Calculated properties

When ordered Ba₀.₅Sr₀.₂₅Ca₀.₂₅ (F4̄3m, cubic) is calculated with DFT (PBEsol), the directionally averaged bare plasma frequency is 1.740 eV, the mean ρ0 × λ over crystal directions is 40.52 10⁻¹⁶ Ω m² and the νH is 0.250.
When Ba₂Ni₂In (R3̄m, rhombohedral) (under 4 GPa pressure) is calculated with HSEsol, the calculated band-gap energy is 0.00 eV.
We ran DFT (PBEsol) on LaVO4 (I41/a) and found that its lowest zone-center optical phonon frequency (negative if imaginary) is 104.1 1/cm, its orientation-averaged phonon thermal conductivity at 300 K is 4.620 W/m-K, its κ_lat ⊥ c at 300 K is 5.004 W/m-K, its c-axis phonon thermal conductivity κph at T = 300 K is 3.853 W/m-K and its direction-averaged lattice contribution to the thermal conductivity at 300 K with every element isotopically pure is 4.623 W/m-K.
We ran PET-MAD-S 1.6 (machine-learned potential) on Mo₂CSi (Imm2, orthorhombic) and found that its isotropic shear modulus μ (Hill approximation) is 128.1 GPa, its isotropic Young's modulus in the Voigt–Reuss–Hill (VRH) scheme is 333.8 GPa, its νH is 0.303, its polycrystalline longitudinal sound velocity is 7.500 km/s, its polycrystalline transverse sound velocity is 3.987 km/s and its elastic-constant Debye temperature TD is 580.1 K.
When Sn7Ge (Cm) is calculated with hybrid DFT (HSE06), the calculated band-gap energy is 0.00 eV.
When Sr2SeH2 (I4/mmm) is calculated with hybrid DFT (HSE06), the calculated direct band gap is 3.240 eV.
When MgTlBiCl6 (P312) (+1.2% biaxial strain in the (11-20) plane) is calculated with DFT (r2SCAN), the mean atomic volume is 31.5 Å³/atom.
We ran DFT-LDA on Li₂TaNbO₆ (P1, triclinic) (remark: doubtful) and found that its conduction-band effective mass is 3.11 mₑ.
We ran hybrid DFT (HSE06) on BaCuO2 (Cmcm) (remark: doubtful: a missing or small moment may come from starting with too little spin, or none) and found that its calculated band-gap energy is 0.00 eV.
When ZrVS₃Te (P3m1, trigonal) is calculated with DFT-LDA, the mean atomic volume is 20.2 Å³/atom.
We ran hybrid DFT (HSE06) on NiAgTe (P4/nmm, tetragonal) and found that its calculated band-gap energy is 0.00 eV.
When V5Si (R-3m) is calculated with TM, the E_form is -0.20 eV/atom.